## Mg2TiO4 (space group P-3)
DFT (r2SCAN) results
crystallographic density Dx: 3.29 g/cc
energy relative to competing phases: 71 meV atom⁻¹
atomization energy per atom: 5.87 eV/atom
experiment: Mg2TiO4 (Fd-3m): density = 3.52 g/cm³ (single crystal, synthetic octahedral crystals, specific gravity)